NbWSe4 (Pmn21) by PBE+D3(BJ) => N(E) within ~0.4 eV of E_F 0.410 states/eV per atom
tetragonal KLaNb2O6 (P4/mmm, #123) by DFT (PBE) => N(E) within ~0.4 eV of E_F 0.314 states/eV per atom
orthorhombic K2Ag8Te3Se3 (Pmm2, #25), La_K defect (19-fold site), 1 in every 4 substituted by r2SCAN+D3(BJ)-ATM+SOC => N(E) within ~0.4 eV of E_F 0.214 states/eV per atom
triclinic CoNiSi4 (P-1, #2), neutral v_Ni defect, supercell size: 36 atoms by DFT (PBEsol) => N(E) within ~0.4 eV of E_F 0.207 states/eV per atom
trigonal Nb2SSe3 (P3m1, #156), neutral B_i defect, supercell size: 24 atoms by DFT (LDA) (remark: doubtful) => N(E) within ~0.4 eV of E_F 0.474 states/eV per atom
Ni3PSn2Cl (R3m) by DFT (PBE) => N(E) within ~0.4 eV of E_F 0.488 states/eV per atom
HfTa4C5 (C2/m) by DFT (PBE) => N(E) within ~0.4 eV of E_F 0.282 states/eV per atom
monoclinic GeSi6C6Sn (Cm, #8), neutral v_C defect (site 5 of 6), supercell size: 42 atoms by DFT (PBE) => N(E) within ~0.4 eV of E_F 0.193 states/eV per atom